Calculated properties

GdGaO3 in R3c by GGA-PBEsol (remark: doubtful: the cell and its end members may not have kept one structure) => mixing enthalpy with respect to R-3c Ga2O3 and R-3c Gd2O3 -18.07 meV/atom